Simulation summary

Compound, System, Functional, Calculated bandgap [eV], measured
CsCl-type VRu, at 4 gigapascals, hybrid DFT (HSE06), 0.00, "VRu (CsCl type, Pm-3m) at ambient pressure: band gap = 0 eV (a metal, no gap)"